First-principles data

tetragonal Pd<sub>3</sub>Te (space group I-4), (110) face, 14.4 Å film by r2SCAN+SOC -> work function 4.56 eV